Simulation summary

[PBE0-D3(BJ)] gaseous TeMe(NiPr2): R(Te-C), central atom-ligand = 2.135 Å, R(Te-N), central atom-ligand = 2.018 Å, intrinsic atomic orbital charge on the central Te = 0.43 e, central-atom Te charge from Bader charge analysis = 0.67 e
[ωB97X-D3(BJ)] gaseous Te(iPr)Cl⁻, doublet, anion of: chloro(isopropyl)tellurium: centre-to-ligand Te–C distance = 2.153 Å, Te–Cl distance = 2.927 Å, C–Te–Cl interatomic angle = 85 deg
[PBE0-D3(BJ)] gaseous TePhCl: R(Te-C), central atom-ligand = 2.098 Å, R(Te-Cl), central atom-ligand = 2.347 Å, intrinsic atomic orbital charge on the central Te = 0.45 e, central-atom Te charge from Bader charge analysis = 0.69 e
[ωB97X-D3(BJ)] gaseous TeMeBr⁺, doublet, cation of: bromo(methyl)tellurium: Te–C distance = 2.099 Å, Te–Br distance = 2.384 Å, Br–Te–C interatomic angle = 97 deg
[PBE0-D3(BJ)] gaseous TeMe(NMe2): R(Te-C), central atom-ligand = 2.145 Å, R(Te-N), central atom-ligand = 2.018 Å, intrinsic atomic orbital charge on the central Te = 0.45 e, central-atom Te charge from Bader charge analysis = 0.67 e
[ωB97X-D3(BJ)] gaseous TeMe(SiH3), name: methyl(silyl)tellurium: Te–C distance = 2.140 Å, Te–Si distance = 2.458 Å, C–Te–Si interatomic angle = 93 deg
[ωB97X-D3(BJ)] gaseous TeMe(SH), name: methyl(sulfanyl)tellurium: Te–C distance = 2.127 Å, Te–S distance = 2.361 Å, C–Te–S interatomic angle = 97 deg
[ωB97X-D3(BJ)] gaseous Te(iPr)F⁻, doublet, anion of: fluoro(isopropyl)tellurium: centre-to-ligand Te–C distance = 2.148 Å, Te–F distance = 2.313 Å, C–Te–F interatomic angle = 78 deg